Computed values

1. TlZnN3O6 (R3), in the unit cell of CdTlN3O6: vdW-DF-cx (remark: doubtful) hole mass (harmonic mean over directions) 1.685 m_e
2. zinc-blende InSb: PET-OMat-S (machine-learned potential) Vickers hardness (empirical estimate) 2.474 GPa, longitudinal speed of sound in a polycrystal 3.320 km/s, transverse speed of sound in a polycrystal 1.745 km/s, elastic Debye temperature 175.1 K [experiment: Knoop hardness 223 kgf/mm² (zincblende, 300 K), longitudinal speed of sound 3.66 km/s (298 K), transverse speed of sound 1.91 km/s (293 K), Debye temperature 200 K (zincblende, from elastic constants)]
3. V2FeTeS5 (Cm), in the unit cell of FeNb2TeS5: rVV10 calculated band gap 0.00 eV
4. SrBaNH (P6_3mc), in the unit cell of BaCaNH: HSE06+BSE median energy of the optical transitions 4.672 eV